DFT results

According to r²SCAN shifted to the HSE06 gap, RaSr$_{3}$Ti$_{4}$O$_{12}$ (P4/mmm) has a long-wavelength refractive index of 2.26, a clamped-ion dielectric permittivity ε(∞) of 5.10, an optical constant n at 589 nm of 2.36, a double refraction at long wavelengths of 0.003, a Δn(589 nm) of 0.005 and an Abbe no. of 17. At the r²SCAN+rVV10 shifted to the HSE06 gap level, Cs$_{2}$AgSbBr$_{6}$ double perovskite shows a long-wavelength refractive index of 2.27, a clamped-ion dielectric permittivity ε(∞) of 5.15, an optical constant n at 589 nm of 2.59, a direct absorption onset at α = 1 μm⁻¹ of 2.67 eV, a calculated absorption edge offset above E$_{g}$ of 1.18 eV and a direct absorption onset at α = 10 μm⁻¹ of 2.67 eV. According to r²SCAN shifted to the HSE06 gap, AlNbO$_{4}$ (C2/m) has a long-wavelength refractive index of 1.98, a clamped-ion dielectric permittivity ε(∞) of 3.91, an optical constant n at 589 nm of 2.02, a double refraction at long wavelengths of 0.103, a Δn(589 nm) of 0.110 and an Abbe no. of 33. According to r²SCAN+U+rVV10 shifted to the HSE06 gap, Cs3FeCl5 (I4/mcm) has a long-wavelength refractive index of 1.66, a clamped-ion dielectric permittivity ε(∞) of 2.76, an optical constant n at 589 nm of 1.68, a double refraction at long wavelengths of 0.005, a Δn(589 nm) of 0.006 and an Abbe no. of 42. According to r²SCAN shifted to the HSE06 gap, RbTiSbO$_{4}$ (P2$_{1}$/m) has a long-wavelength refractive index of 1.90, a clamped-ion dielectric permittivity ε(∞) of 3.59, an optical constant n at 589 nm of 1.95, a double refraction at long wavelengths of 0.122, a Δn(589 nm) of 0.141 and an Abbe no. of 21. According to r²SCAN shifted to the HSE06 gap, CsRb$_{3}$Bi$_{2}$O$_{5}$ (Cm) has a long-wavelength refractive index of 1.82, a clamped-ion dielectric permittivity ε(∞) of 3.31, an optical constant n at 589 nm of 1.88, a double refraction at long wavelengths of 0.073, a Δn(589 nm) of 0.084 and an Abbe no. of 20. At the r²SCAN shifted to the HSE06 gap level, NaAlSi$_{3}$O$_{8}$ (Pc) shows a long-wavelength refractive index of 1.50, a clamped-ion dielectric permittivity ε(∞) of 2.26, an optical constant n at 589 nm of 1.51, a double refraction at long wavelengths of 0.009, a Δn(589 nm) of 0.009 and an Abbe no. of 83. In experiments on NaAlSi3O8 (albite, P-1), the refractive index is 1.54 (at 589 nm, birefringent, single value) and the size of the birefringence is 0.008. At the r²SCAN+rVV10 shifted to the HSE06 gap level, Na$_{2}$PmPuTe$_{4}$ (P2/m) shows a long-wavelength refractive index of 2.58, a clamped-ion dielectric permittivity ε(∞) of 6.66, an optical constant n at 589 nm of 2.91, a double refraction at long wavelengths of 0.221, a Δn(589 nm) of 0.475 and a direct absorption onset at α = 1 μm⁻¹ of 1.94 eV. At the r²SCAN+U+rVV10 shifted to the HSE06 gap level, K5CrCl8 (Cmmm) shows a long-wavelength refractive index of 1.56, a clamped-ion dielectric permittivity ε(∞) of 2.43, an optical constant n at 589 nm of 1.58, a double refraction at long wavelengths of 0.010, a Δn(589 nm) of 0.011 and an Abbe no. of 34. According to r²SCAN shifted to the HSE06 gap, CaO2 (Immm) has a long-wavelength refractive index of 1.71, a clamped-ion dielectric permittivity ε(∞) of 2.92, an optical constant n at 589 nm of 1.73, a double refraction at long wavelengths of 0.216, a Δn(589 nm) of 0.224 and an Abbe no. of 57. Experiment gives CaO2 (tetragonal, I4/mmm) a refractive index of 1.895 (at 589 nm). At the r²SCAN shifted to the HSE06 gap level, MgAl$_{2}$O$_{4}$ (R3m) shows a long-wavelength refractive index of 1.68, a clamped-ion dielectric permittivity ε(∞) of 2.81, an optical constant n at 589 nm of 1.69, a double refraction at long wavelengths of 0.000, a Δn(589 nm) of 0.000 and an Abbe no. of 76. In the lab, MgAl2O4 (Fd-3m) shows an electronic permittivity of 2.95 (square of refractive index, labelled sodium D line). In the lab, MgAl2O4 (cubic spinel, Fd-3m) shows a refractive index of 1.72 (ceramic). According to r²SCAN shifted to the HSE06 gap, Lu$_{3}$PO$_{3}$ (C2/m) has a long-wavelength refractive index of 2.55, a clamped-ion dielectric permittivity ε(∞) of 6.52, an optical constant n at 589 nm of 2.82, a double refraction at long wavelengths of 0.371, a Δn(589 nm) of 0.720 and a direct absorption onset at α = 1 μm⁻¹ of 2.40 eV. At the r²SCAN+rVV10 shifted to the HSE06 gap level, K3USn2Se6 (C2/m) shows a long-wavelength refractive index of 2.74, a clamped-ion dielectric permittivity ε(∞) of 7.50, an optical constant n at 589 nm of 2.97, a double refraction at long wavelengths of 0.480, a Δn(589 nm) of 0.569 and a direct absorption onset at α = 1 μm⁻¹ of 1.53 eV. According to r²SCAN+rVV10 shifted to the HSE06 gap, RbTl$_{2}$PaTe$_{4}$ (P2/m) has a long-wavelength refractive index of 2.90, a clamped-ion dielectric permittivity ε(∞) of 8.38, an optical constant n at 589 nm of 3.66, a double refraction at long wavelengths of 0.425, a Δn(589 nm) of 1.035 and a direct absorption onset at α = 1 μm⁻¹ of 1.62 eV. At the r²SCAN+rVV10 shifted to the HSE06 gap level, Na$_{2}$CaCeBr$_{8}$ (P2/m) shows a long-wavelength refractive index of 1.90, a clamped-ion dielectric permittivity ε(∞) of 3.63, an optical constant n at 589 nm of 2.28, a double refraction at long wavelengths of 0.043, a Δn(589 nm) of 0.333 and a direct absorption onset at α = 1 μm⁻¹ of 1.91 eV. At the r²SCAN+rVV10 shifted to the HSE06 gap level, CH$_{3}$NH$_{3}$SnI$_{3}$ (Pm) shows a long-wavelength refractive index of 2.68, a clamped-ion dielectric permittivity ε(∞) of 7.18, an optical constant n at 589 nm of 2.98, a double refraction at long wavelengths of 0.207, a Δn(589 nm) of 0.078 and a direct absorption onset at α = 1 μm⁻¹ of 0.86 eV. At the r²SCAN shifted to the HSE06 gap level, NaTl(SeO$_{4}$)$_{2}$ (C2/m) shows a long-wavelength refractive index of 1.80, a clamped-ion dielectric permittivity ε(∞) of 3.23, an optical constant n at 589 nm of 1.84, a double refraction at long wavelengths of 0.043, a Δn(589 nm) of 0.047 and an Abbe no. of 26. At the r²SCAN+rVV10 shifted to the HSE06 gap level, CH$_{5}$PO$_{3}$N$_{2}$ (P$\bar{1}$) shows a long-wavelength refractive index of 1.65, a clamped-ion dielectric permittivity ε(∞) of 2.71, an optical constant n at 589 nm of 1.67, a double refraction at long wavelengths of 0.238, a Δn(589 nm) of 0.254 and an Abbe no. of 49. At the r²SCAN shifted to the HSE06 gap level, Y4N2Te2Se (C2/m) shows a long-wavelength refractive index of 2.82, a clamped-ion dielectric permittivity ε(∞) of 7.96, an optical constant n at 589 nm of 2.85, a double refraction at long wavelengths of 0.231, a Δn(589 nm) of 0.716 and a direct absorption onset at α = 1 μm⁻¹ of 1.14 eV. According to r²SCAN shifted to the HSE06 gap, stannite-type Cu$_{2}$MnSnSe$_{4}$ has a long-wavelength refractive index of 3.12, a clamped-ion dielectric permittivity ε(∞) of 9.76, an optical constant n at 589 nm of 3.07, a double refraction at long wavelengths of 0.172, a Δn(589 nm) of 0.695 and a direct absorption onset at α = 1 μm⁻¹ of 0.88 eV. According to r²SCAN+rVV10 shifted to the HSE06 gap, Ba$_{6}$Bi$_{4}$O (P4/mnc) has a long-wavelength refractive index of 3.97, a clamped-ion dielectric permittivity ε(∞) of 15.7, an optical constant n at 589 nm of 3.18, a double refraction at long wavelengths of 0.666, a Δn(589 nm) of 0.541 and a direct absorption onset at α = 1 μm⁻¹ of 0.40 eV. According to r²SCAN+rVV10 shifted to the HSE06 gap, CaN$_{2}$Br$_{2}$ (C2/m) has a long-wavelength refractive index of 1.63, a clamped-ion dielectric permittivity ε(∞) of 2.64, an optical constant n at 589 nm of 1.65, a double refraction at long wavelengths of 0.079, a Δn(589 nm) of 0.082 and an Abbe no. of 39. At the r²SCAN shifted to the HSE06 gap level, LiInSiO4 (Pnma) shows a long-wavelength refractive index of 1.72, a clamped-ion dielectric permittivity ε(∞) of 2.97, an optical constant n at 589 nm of 1.74, a double refraction at long wavelengths of 0.016, a Δn(589 nm) of 0.017 and an Abbe no. of 56. At the r²SCAN shifted to the HSE06 gap level, BaPoTeO$_{6}$ (P312) shows a long-wavelength refractive index of 1.98, a clamped-ion dielectric permittivity ε(∞) of 3.93, an optical constant n at 589 nm of 2.04, a double refraction at long wavelengths of 0.132, a Δn(589 nm) of 0.143 and an Abbe no. of 24. According to r²SCAN shifted to the HSE06 gap, LiPbSbS3 (P21/m) has a long-wavelength refractive index of 3.27, a clamped-ion dielectric permittivity ε(∞) of 10.7, an optical constant n at 589 nm of 4.07, a double refraction at long wavelengths of 0.546, a Δn(589 nm) of 1.223 and a direct absorption onset at α = 1 μm⁻¹ of 1.45 eV. At the r²SCAN+U shifted to the HSE06 gap level, NaMnVO$_{4}$ (Pnma) shows a long-wavelength refractive index of 2.04, a clamped-ion dielectric permittivity ε(∞) of 4.15, an optical constant n at 589 nm of 2.12, a double refraction at long wavelengths of 0.057, a Δn(589 nm) of 0.067 and an Abbe no. of 15. According to r²SCAN shifted to the HSE06 gap, fassinaite (Pb$_{2}$(CO$_{3}$)(S$_{2}$O$_{3}$)) has a long-wavelength refractive index of 2.07, a clamped-ion dielectric permittivity ε(∞) of 4.29, an optical constant n at 589 nm of 2.14, a double refraction at long wavelengths of 0.118, a Δn(589 nm) of 0.140 and an Abbe no. of 23. At the r²SCAN+rVV10 shifted to the HSE06 gap level, Pb$_{2}$CdO$_{2}$F$_{2}$ (C2/m) shows a long-wavelength refractive index of 2.06, a clamped-ion dielectric permittivity ε(∞) of 4.23, an optical constant n at 589 nm of 2.13, a double refraction at long wavelengths of 0.090, a Δn(589 nm) of 0.123 and an Abbe no. of 18. According to r²SCAN+rVV10 shifted to the HSE06 gap, Cs$_{2}$Cu$_{2}$GeBr$_{6}$ (C2/m) has a long-wavelength refractive index of 2.15, a clamped-ion dielectric permittivity ε(∞) of 4.62, an optical constant n at 589 nm of 2.38, a double refraction at long wavelengths of 0.063, a Δn(589 nm) of 0.065 and a direct absorption onset at α = 1 μm⁻¹ of 2.31 eV. According to r²SCAN+rVV10 shifted to the HSE06 gap, CdInAsS (R3m) has a long-wavelength refractive index of 2.83, a clamped-ion dielectric permittivity ε(∞) of 8.02, an optical constant n at 589 nm of 3.07, a double refraction at long wavelengths of 0.153, a Δn(589 nm) of 0.118 and a direct absorption onset at α = 1 μm⁻¹ of 0.97 eV. According to r²SCAN shifted to the HSE06 gap, FrBi$_{2}$F$_{7}$ (Cmmm) has a long-wavelength refractive index of 1.68, a clamped-ion dielectric permittivity ε(∞) of 2.84, an optical constant n at 589 nm of 1.71, a double refraction at long wavelengths of 0.040, a Δn(589 nm) of 0.054 and an Abbe no. of 33. According to r²SCAN shifted to the HSE06 gap + spin-orbit coupling, TlBiF$_{4}$ (P2$_{1}$/m) has a long-wavelength refractive index of 1.95, a clamped-ion dielectric permittivity ε(∞) of 3.80, an optical constant n at 589 nm of 2.01, a double refraction at long wavelengths of 0.102, a Δn(589 nm) of 0.124 and an Abbe no. of 23.